1. B adatom on a freestanding h-BN monolayer: rev-vdW-DF2 favoured charge state q for EF in the middle of the gap 0.00 e
2. Mo_W-V_Se defect pair in a free-standing 2H-WSe₂ monolayer: r2SCAN+rVV10 favoured charge state q for EF in the middle of the gap 0.00 e
3. Si_Se point defect in suspended monolayer 2H-MoSe₂: dielectric-dependent range-separated hybrid r2SCAN favoured charge state q for EF in the middle of the gap 0.00 e, upper limit of the stable charge-state range 1 e, lowest thermodynamically stable charge state -1 e
4. single S interstitial in the interior of a freestanding, 2% biaxially tensile-strained 2H-MoS₂ monolayer: r2SCAN+rVV10 favoured charge state q for EF in the middle of the gap 0.00 e
5. vanadium-on-zirconium defect in a suspended monolayer of 1T-ZrS₂: rev-vdW-DF2 favoured charge state q for EF in the middle of the gap 0.00 e
6. Se on Mo's site in free-standing monolayer MoSSe (Janus 2H): dielectric-dependent range-separated hybrid r2SCAN favoured charge state q for EF in the middle of the gap 0.00 e, upper limit of the stable charge-state range 1 e, lowest thermodynamically stable charge state -1 e
7. F-adatom defect on free-standing monolayer GeS in the puckered phase: rev-vdW-DF2 favoured charge state q for EF in the middle of the gap -1 e
8. O on S's site in free-standing monolayer WSSe (Janus 2H): r2SCAN+rVV10 favoured charge state q for EF in the middle of the gap 0.00 e
9. Hf-site Co in free-standing 1T-HfS₂ single layer: dielectric-dependent range-separated hybrid r2SCAN (remark: a charge is only barely stable) favoured charge state q for EF in the middle of the gap -1 e, upper limit of the stable charge-state range 2 e, lowest thermodynamically stable charge state -2 e
10. Fe_W with adjacent adsorbed H in monolayer 2H-WS₂ without substrate: rev-vdW-DF2 favoured charge state q for EF in the middle of the gap 0.00 e
11. Y on Pd's site in free-standing monolayer PdSe2 (pentagonal): dielectric-dependent range-separated hybrid r2SCAN favoured charge state q for EF in the middle of the gap 0.00 e, upper limit of the stable charge-state range 1 e, lowest thermodynamically stable charge state -1 e
12. Rh_Mo point defect in suspended monolayer 2H-MoTe₂: rev-vdW-DF2 favoured charge state q for EF in the middle of the gap 0.00 e
13. vacancy of As beside a vacancy of As in free-standing monolayer arsenene (buckled honeycomb): HSE06 favoured charge state q for EF in the middle of the gap 0.00 e, upper limit of the stable charge-state range 0.00 e, lowest thermodynamically stable charge state -1 e
14. an adatom of Pt on free-standing monolayer phosphorene: dielectric-dependent range-separated hybrid r2SCAN favoured charge state q for EF in the middle of the gap 0.00 e, only stable charge state 0.00 e
15. Pt vacancy (V_Pt) in an unsupported 1T-PtSe₂ monolayer: rev-vdW-DF2 favoured charge state q for EF in the middle of the gap 0.00 e
16. Pt-site S in free-standing 1T-PtS₂ single layer: dielectric-dependent range-separated hybrid r2SCAN favoured charge state q for EF in the middle of the gap 0.00 e, upper limit of the stable charge-state range 1 e, lowest thermodynamically stable charge state -1 e
17. SH occupying one selenium site in suspended monolayer InSe: HSE06 favoured charge state q for EF in the middle of the gap 1 e, upper limit of the stable charge-state range 1 e, lowest thermodynamically stable charge state -1 e
18. Zn_Sn point defect in unsupported puckered 2D SnS: rev-vdW-DF2 favoured charge state q for EF in the middle of the gap 0.00 e